Crystal, Case, Functional, Remark, Result
vacuum-separated HfO2 (111) slab containing 5 cation planes and constructed from the non-centrosymmetric orthorhombic structure (space group Pca2_1), "polar axis: c, surface substitution: O by NH, 4 per face, cell area: 45 Å²", r²SCAN+rVV10, not checked against measurements, "avg. cation Bader charge, cation layer no. 1 from positive polar face 2.54 e; avg. cation Bader charge, cation layer no. 2 from positive polar face 2.66 e; avg. cation Bader charge, cation layer no. 3 from positive polar face 2.66 e; avg. cation Bader charge, cation layer no. 4 from positive polar face 2.63 e; avg. cation Bader charge, cation layer no. 5 from positive polar face 2.57 e"
unsupported (-111) nanosheet comprising 3 cationic layers of m-ZrO2 (P21/c), "44 Å² surface cell, 4 × (one O swapped for 2 F) on each of the top and bottom faces", r²SCAN+rVV10, not checked against measurements, "layer-averaged cation Bader charge (cation layer 1 from the surface, mean of top and bottom) 2.75 e; layer-averaged cation Bader charge (cation layer 2 from the surface, mean of top and bottom) 2.68 e"
vacuum-separated Hf0.5Zr0.5O2 (011) slab containing 8 cation planes and constructed from the non-centrosymmetric orthorhombic structure (space group Pca2_1), "c is the polar axis, cation planes alternate between Hf and Zr, equilibrium in-plane lattice, areas of the original cut, nothing adsorbed, face names follow the as-cut polarization", r²SCAN+rVV10, "not checked against measurements; the film left that phase as it relaxed, and what it became depends on the search", "avg. cation Bader charge, cation layer no. 1 from positive polar face 2.62 e; avg. cation Bader charge, cation layer no. 2 from positive polar face 2.63 e; avg. cation Bader charge, cation layer no. 3 from positive polar face 2.64 e; avg. cation Bader charge, cation layer no. 4 from positive polar face 2.65 e; avg. cation Bader charge, cation layer no. 5 from positive polar face 2.65 e; avg. cation Bader charge, cation layer no. 6 from positive polar face 2.64 e"